compound & space group & system & theory & remark & surface formation energy [J m⁻²] \\
\hline
(001) rock-salt CaSe surface & Fm$\bar{3}$m & 14.9 Å film & BLYP & doubtful: it includes the strain energy of another functional's geometry & 0.26 \\
(100) Au$_{3}$In surface & Pmmn & 4.7 Å film & PBE+D3(BJ) & doubtful: it includes the strain energy of another functional's geometry & 1.29 \\
Cu3Se2 & P-421m & (100) surface, 9.6 Å film & DFT-r2SCAN & doubtful: it includes the strain energy of another functional's geometry & 1.07 \\
(111) Cu3Au-type Pt$_{3}$Zn surface & - & 8.9 Å film & DFT-PBE & doubtful: it includes the strain energy of another functional's geometry & 1.33 \\
(001) GeSiN$_{2}$O surface & P2$_{1}$ & 4.8 Å film & PET-OMAD-S (machine-learned potential) & - & 1.51 \\
In3AlGa2P3As3 & Cm & (010) surface, 18.3 Å film & r²SCAN+D3(BJ) & doubtful: it includes the strain energy of another functional's geometry & 0.69 \\
Ti2NbN3 & Immm & (001) surface, 4.5 Å film & PET-OMat-S (machine-learned potential) & - & 2.46 \\
Mg5In & P-62m & (10-10) surface, 4.8 Å film & PET-OMat-S (machine-learned potential) & - & 0.69 \\